Calculated properties

tetragonal In (indium) in I4₁/acd by r2SCAN meta-GGA → DOS at EF 0.45 per eV per atom